DFT results

At the r2SCAN level, Eu2(CN2)Cl2 in C2/m shows an average vibrational frequency of the europium atoms of 92 cm^-1, an average vibrational frequency of the carbon atoms of 846 cm^-1, an average vibrational frequency of the nitrogen atoms of 554 cm^-1 and an average vibrational frequency of the chlorine atoms of 153 cm^-1.
According to r2SCAN+rVV10, trigonal Mg2Ga2Te5 in P-3m1 has an rms vibrational amplitude of magnesium in the c direction at 298 K of 0.141 angstrom, a root-mean-square displacement of magnesium perpendicular to the c axis at 298 K of 0.144 angstrom, an rms vibrational amplitude of gallium in the c direction at 298 K of 0.124 angstrom, a root-mean-square displacement of gallium perpendicular to the c axis at 298 K of 0.120 angstrom, an rms vibrational amplitude of tellurium in the c direction at 298 K of 0.118 angstrom and a root-mean-square displacement of tellurium perpendicular to the c axis at 298 K of 0.123 angstrom.
At the r2SCAN+rVV10 and r2SCAN level, monoclinic ordered Hf0.5Zr0.5S2 in C2/m shows a mean longitudinal optical phonon energy of 37 meV.
At the r2SCAN level, monoclinic AgSi2BO6 in C2/c (at T = 600 K) shows an a-axis lattice thermal conductivity of 2.6 W/m·K, a lattice contribution to the b-axis thermal conductivity of 1.8 W/m·K and a κph ∥ c of 3.6 W/m·K.